DFT results

| Compound | Symmetry | Functional | Shear modulus [GPa] | Young modulus [GPa] | Poisson ratio (ν) | ρ_calc [g/cm3] | Bulk modulus under hydrostatic loading [GPa] | Universal anisotropy index A^U |
|---|---|---|---|---|---|---|---|---|
| SrMg9Al3 | C2/m | r2SCAN meta-GGA | 29.1 | 71.4 | 0.23 | 2.19 | 43.9 | 0.12 |
| Sc4Mg3Ru | P4/mmm | r2SCAN meta-GGA | 36.7 | 92.0 | 0.25 | 3.37 | 59.8 | 1.9 |